First-principles data

With vdW-DF-cx, we obtain for orthorhombic Mg2Zn2SnSiO8 (Imm2, No. 44) an energy of mixing from Mg4SnSiO8 and Zn4SnSiO8 in the F-43m structure of -6.059 meV/atom.